## supported Ag_6 cluster on Mo(110) with a half-monolayer (2×1) adlayer of O in 3-fold hollows, most stable cluster geometry obtained, surface reaction not included
PBEsol results
remark: the same calculation in r2SCAN+rVV10 missed its lab check; a larger cell may hold a lower, longer shape
−E_form per atom of the adsorbed cluster, relative to isolated adatoms (positive = stable): 0.08 eV
binding energy of one atom to the rest of the adsorbed cluster, relative to an isolated adatom (positive if bound): 0.23 eV
excess energy per atom relative to the bulk metal: 0.68 eV
energy released per atom on forming the adsorbed cluster from free gas-phase atoms (positive if exothermic): 2.41 eV
binding energy relative to separate adsorbed clusters of 3 and 3 atoms (positive if bound): -0.75 eV

## cluster of 4 Ta atoms on a MoSe₂ monolayer, most stable cluster geometry obtained, surface reaction not included
r2SCAN+rVV10 results
remark: this method missed its lab check; rests on an intact structure that is metastable against reacting with the surface
−E_form per atom of the adsorbed cluster, relative to isolated adatoms (positive = stable): 2.50 eV
binding energy of one atom to the rest of the adsorbed cluster, relative to an isolated adatom (positive if bound): 3.78 eV
excess energy per atom relative to the bulk metal: 3.30 eV
energy released per atom on forming the adsorbed cluster from free gas-phase atoms (positive if exothermic): 5.00 eV
binding energy relative to separate adsorbed clusters of 2 and 2 atoms (positive if bound): 6.02 eV

## In_3 cluster on bare TaN(100) with a distorted cubic structure of the substrate, most stable cluster geometry obtained, surface reaction not included
PBEsol results
remark: the same calculation in r2SCAN+rVV10 missed its lab check; a soft, vacancy-free slab, unlike the real crystal
−E_form per atom of the adsorbed cluster, relative to isolated adatoms (positive = stable): 0.26 eV
binding energy of one atom to the rest of the adsorbed cluster, relative to an isolated adatom (positive if bound): 0.32 eV
energy released per atom on forming the adsorbed cluster from free gas-phase atoms (positive if exothermic): 2.69 eV

## Fe3 cluster on Ag(111), most stable cluster geometry obtained, surface reaction not included
r2SCAN+rVV10 results
remark: this method missed its lab check
−E_form per atom of the adsorbed cluster, relative to isolated adatoms (positive = stable): 0.65 eV
binding energy of one atom to the rest of the adsorbed cluster, relative to an isolated adatom (positive if bound): 1.49 eV
excess energy per atom relative to the bulk metal: 1.82 eV
energy released per atom on forming the adsorbed cluster from free gas-phase atoms (positive if exothermic): 3.07 eV

## Re2 cluster on Al(111), most stable cluster geometry obtained, surface reaction not included
r2SCAN+rVV10 results
remark: this method missed its lab check; rests on an intact structure that is metastable against reacting with the surface
−E_form per atom of the adsorbed cluster, relative to isolated adatoms (positive = stable): 0.94 eV
binding energy of one atom to the rest of the adsorbed cluster, relative to an isolated adatom (positive if bound): 1.88 eV
excess energy per atom relative to the bulk metal: 2.90 eV
energy released per atom on forming the adsorbed cluster from free gas-phase atoms (positive if exothermic): 5.06 eV

## Re 3-atom cluster on α-cristobalite SiO₂(101) with 4.9 F per square nanometre, most stable cluster geometry obtained, surface reaction not included
rev-vdW-DF2 results
remark: the same calculation in r2SCAN+rVV10 missed its lab check; rests on an intact structure that is metastable against reacting with the surface; a cluster changed between flat and heaped in this method
−E_form per atom of the adsorbed cluster, relative to isolated adatoms (positive = stable): 2.71 eV
excess energy per atom relative to the bulk metal: 5.22 eV
energy released per atom on forming the adsorbed cluster from free gas-phase atoms (positive if exothermic): 2.86 eV

## Ti_2 on β-Si₃N₄(101̄0) (4.5 NH₂ nm⁻² and 4.5 NH nm⁻²), most stable cluster geometry obtained, surface reaction not included
PBEsol results
remark: the same calculation in r2SCAN+rVV10 missed its lab check; may include a change of the surface itself; rests on an intact structure that is metastable against reacting with the surface; the flat form isn't level
−E_form per atom of the adsorbed cluster, relative to isolated adatoms (positive = stable): 1.29 eV
binding energy of one atom to the rest of the adsorbed cluster, relative to an isolated adatom (positive if bound): 2.59 eV

## cluster of 5 In atoms on the clean β-Mo₂N(001) surface, most stable cluster geometry obtained, surface reaction not included
PBEsol results
remark: the same calculation in r2SCAN+rVV10 missed its lab check
−E_form per atom of the adsorbed cluster, relative to isolated adatoms (positive = stable): 0.10 eV
binding energy of one atom to the rest of the adsorbed cluster, relative to an isolated adatom (positive if bound): 0.13 eV
energy released per atom on forming the adsorbed cluster from free gas-phase atoms (positive if exothermic): 3.31 eV
binding energy relative to separate adsorbed clusters of 3 and 2 atoms (positive if bound): 0.44 eV

## supported Fe_3 cluster on 1L HfS₂ (1T polytype), most stable cluster geometry obtained, surface reaction not included
rev-vdW-DF2 results
remark: the same calculation in r2SCAN+rVV10 missed its lab check; a much lower form may have been missed; the heaped form may be barely stable, or a saddle
−E_form per atom of the adsorbed cluster, relative to isolated adatoms (positive = stable): -0.28 eV
excess energy per atom relative to the bulk metal: 1.43 eV
energy released per atom on forming the adsorbed cluster from free gas-phase atoms (positive if exothermic): 3.60 eV

## a 3-atom Nb cluster on Si(111), with one CH3 on each top Si atom, lowest form found, unreacted with the surface
PBEsol results
remark: the same calculation in r2SCAN+rVV10 missed its lab check; an atom lies within the surface; includes the cost of raising sunken adatoms to the surface; rests on an intact structure that is metastable against reacting with the surface
−E_form per atom of the adsorbed cluster, relative to isolated adatoms (positive = stable): -0.49 eV
binding energy of one atom to the rest of the adsorbed cluster, relative to an isolated adatom (positive if bound): 1.13 eV

## supported Ta_3 cluster on 1L SnS₂ (1T polytype), most stable structure found, including reactions with the surface
r2SCAN+rVV10 results
remark: this method missed its lab check; it reacts with the surface, and a lower structure may well be missing; the program warned about an electronic state
−E_form per atom of the adsorbed cluster, relative to isolated adatoms (positive = stable): 1.36 eV

## bismuth cluster (n = 3) on a bare GaN(101̄0) substrate, most stable cluster geometry obtained, surface reaction not included
rev-vdW-DF2 results
remark: the same calculation in r2SCAN+rVV10 missed its lab check
−E_form per atom of the adsorbed cluster, relative to isolated adatoms (positive = stable): 0.64 eV
binding energy of one atom to the rest of the adsorbed cluster, relative to an isolated adatom (positive if bound): 0.46 eV
energy released per atom on forming the adsorbed cluster from free gas-phase atoms (positive if exothermic): 2.91 eV

## 3-atom Fe cluster on TiN(111) capped by 1 ML O occupying the N sites of the following layer, most stable cluster geometry obtained, surface reaction not included
RPBE results
remark: the same calculation in r2SCAN+rVV10 missed its lab check; rests on an intact structure that is metastable against reacting with the surface; an idealized termination
−E_form per atom of the adsorbed cluster, relative to isolated adatoms (positive = stable): 0.07 eV
binding energy of one atom to the rest of the adsorbed cluster, relative to an isolated adatom (positive if bound): 0.54 eV
excess energy per atom relative to the bulk metal: 1.90 eV
energy released per atom on forming the adsorbed cluster from free gas-phase atoms (positive if exothermic): 2.37 eV

## a 2-atom Nb cluster on Cu(100), lowest form found, unreacted with the surface
PBEsol results
remark: the same calculation in r2SCAN+rVV10 missed its lab check
−E_form per atom of the adsorbed cluster, relative to isolated adatoms (positive = stable): 1.37 eV
binding energy of one atom to the rest of the adsorbed cluster, relative to an isolated adatom (positive if bound): 2.73 eV
excess energy per atom relative to the bulk metal: 1.94 eV

## bismuth cluster (n = 3) on a bare InP(110) substrate, most stable cluster geometry obtained, surface reaction not included
r2SCAN+rVV10 results
remark: this method missed its lab check
−E_form per atom of the adsorbed cluster, relative to isolated adatoms (positive = stable): 0.48 eV
binding energy of one atom to the rest of the adsorbed cluster, relative to an isolated adatom (positive if bound): 0.91 eV
energy released per atom on forming the adsorbed cluster from free gas-phase atoms (positive if exothermic): 2.34 eV

## Pd5 cluster on Rh(111), most stable cluster geometry obtained, surface reaction not included
RPBE results
remark: the same calculation in r2SCAN+rVV10 missed its lab check
−E_form per atom of the adsorbed cluster, relative to isolated adatoms (positive = stable): 0.27 eV
energy released per atom on forming the adsorbed cluster from free gas-phase atoms (positive if exothermic): 2.95 eV
binding energy relative to separate adsorbed clusters of 3 and 2 atoms (positive if bound): 0.59 eV